| compound | case | theory | remark | reaction barrier referenced to the separately adsorbed reactants [eV] |
|---|---|---|---|---|
| the reaction Rh(EtCp)(chd)* + O* → Rh(cyclo[CH2CHCHCHCHCH])(EtCp)* + OH* on Rh(211) | chd: 1,3-cyclohexadiene | optB88-vdW//rev-vdW-DF2 | the same calculation in rev-vdW-DF2 missed its lab check; the barrier may be too low, as DFT didn't follow the whole path; a much lower path may exist | 1.64 |